## Fe2WNb3 in #123
DFT (PBEsol) results
electronic DOS in a window of about ±0.2 eV centered on the Fermi energy: 0.915 states/eV per atom
spin polarisation near the Fermi level: 27.14 %
maximum site-projected spin moment: 1.115 Bohr magnetons